First-principles data

[r2SCAN] tetragonal Rh₂Zn₃ in I4/mmm: bulk modulus = 167 GPa